DFT results

crystal  space group  case  functional  result
In5Ga2P5As2  R3m  +0.75% biaxial strain in the (0001) plane  PET-MAD-S 1.6 (machine-learned potential)  softest optical mode frequency at q = 0 (negative if unstable) 30.30 1/cm
Pt₂Mo  Immm  under biaxial strain of +1.6% in the (100) plane, other dimensions fixed  HISS  softest optical mode frequency at q = 0 (negative if unstable) 107.4 1/cm
BiSrNa₂F  P4/mmm  -  DFT (PBEsol)  softest optical mode frequency at q = 0 (negative if unstable) 69.79 1/cm
BiAlZnTe  R3m  -  PET-OMat-S (machine-learned potential)  softest optical mode frequency at q = 0 (negative if unstable) 42.62 1/cm; Tr(κ_L)/3 at 300 K 8.539 W/(m K); phonon thermal conductivity perpendicular to the c-axis at 300 K 8.267 W/(m K); c-axis lattice thermal conductivity at 300 K 9.084 W/(m K); Tr(κ_L)/3 at 300 K with zero isotopic mass variance 8.646 W/(m K)
PtSnTiSe₆  P3m1  (0001)-plane biaxial strain: +3.6%  r2SCAN+D3(BJ)  softest optical mode frequency at q = 0 (negative if unstable) 22.56 1/cm
WHf₂  C2/m  -  DFT (PBEsol)  softest optical mode frequency at q = 0 (negative if unstable) 63.60 1/cm
InAlMo2O8  P-3m1  -  vdW-DF2  softest optical mode frequency at q = 0 (negative if unstable) -35.41 1/cm
CuCsC₂  P4₂/mmc  uniaxial [110] strain of -0.75%  DFT (PBEsol)  softest optical mode frequency at q = 0 (negative if unstable) 28.19 1/cm; average ε_∞ 3.785; n_avg (long-wavelength limit, mean over directions) 1.946
IrRuMoO₆  P3m1  (0001)-plane biaxial strain: -0.5%  DFT (r2SCAN)  softest optical mode frequency at q = 0 (negative if unstable) 152.2 1/cm
MoN2F4  P-1  -  rVV10  softest optical mode frequency at q = 0 (negative if unstable) 28.24 1/cm
CuSnAsSe  R3m  -  DFT (PBEsol)  softest optical mode frequency at q = 0 (negative if unstable) 40.81 1/cm
Cu₂Ca₂Ge₂C  C2/m  -  DFT (r2SCAN)  softest optical mode frequency at q = 0 (negative if unstable) 87.53 1/cm